Q: What does GGA-PBEsol give for Ge-site As (As_Ge) in Ge4 Ir1 Rh1 [Fddd, #70] (1/16 substitution)?
A: The DOS near EF (about ±0.4 eV) is 0.374 states/eV per atom.